Calculated properties

At the SCAN level, FeIr6Pt (P4/mmm) shows a near-Fermi-level density of states (DOS, window half-width ≈ 0.2 eV) of 1.035 states/eV per atom, a spin polarization ratio near the Fermi energy of 12.82 % and a largest on-site spin moment of 3.209 μ_B.
At the GW (G0W0 from PBE) level, 3C-SiC (F-43m) (-1% biaxial strain in the (001) plane) shows a calculated direct gap E$_{g}$,dir of 5.595 eV. In the lab, unstrained SiC (3C, F-43m) shows a smallest direct gap of 6.0 eV (298 K).
At the DFT-PBEsol level, Na$_{2}$VMoO$_{4}$ (#12) (+3% biaxial strain in the (010) plane) (remark: doubtful) shows a maximum first-shell Mo–neighbour separation r$_{max}$ of 2.116 Å and an ε$_{zz}$ (z normal to the (010) plane) of -1.440 %.
At the DFT-PBEsol level, NbSi$_{3}$C$_{2}$Ge$_{2}$ (#38) (at 5 GPa) shows a calculated energy gap of 0.00 eV.
At the DFT-PBEsol level, YNbO$_{4}$ (#115) (remark: doubtful) shows an average electron effective mass of 0.60 mₑ.
At the DFT-PBEsol level, SrTiO3 (Imma) shows a crystallographic density D$_{x}$ of 5.162 g/cm³, a mean NN distance of 2.080 Å, a lattice parameter a of 5.504 Å, a lattice constant b of 7.775 Å, a c of 5.518 Å and a ⟨d⟩ from the Ti site to its 6 NNs of 1.952 Å. In experiments on SrTiO3 (Pm-3m), the density is 5.1 g/cm³.
According to rSCAN, NiRu3Al3 (Cm) has a calculated energy gap of 0.00 eV.
At the vdW-DF-C09 level, ordered Zr$_{0.5}$Ti$_{0.5}$C (#59) shows an enthalpy of formation of -0.95 eV per atom.
At the DFT-PBEsol level, Fe2Co3Ni3 (P4mm) (+4.5% biaxial strain in the (110) plane, other dimensions held) shows a mean NN distance of 2.464 Å, a shortest Ni–neighbor distance in the first coordination shell of 2.464 Å and a maximum first-shell Ni–neighbour separation r$_{max}$ of 2.575 Å.
At the DFT-PBE level, ZnRuPBi (R3m) shows a V/N of 20.1 Å³ per atom.
At the WC level, GaAl2P3 (P3m1) shows a V/N of 20.5 Å³ per atom.
According to revTPSS, HfNbTi2O8 (Pmmm) (remark: doubtful: the cells may be in different spin or electronic states, so their differences needn't come from the stated change) has a near-Fermi-level density of states (DOS, window half-width ≈ 0.4 eV) of 0.470 states/eV per atom.
At the DFT-PBEsol level, LuAl$_{3}$O$_{6}$ (#146) (remark: doubtful) shows a reciprocal of the direction-averaged inverse hole effective mass of 2.181 mₑ.
At the DFT (LDA) level, MoNbAl6 (C2/m) shows a near-Fermi-level density of states (DOS, window half-width ≈ 0.2 eV) of 0.416 states/eV per atom.
At the DFT-PBE level, Ta$_{5}$MoC$_{6}$ (#164) shows a near-Fermi-level density of states (DOS, window half-width ≈ 0.4 eV) of 0.364 states/eV per atom.
According to DFT-PBEsol, LiSbS$_{2}$ (#166) (on the lattice of LiSbSe2) (remark: without LO-TO splitting) has a highest-frequency Γ mode without LO–TO splitting of 248 cm-1.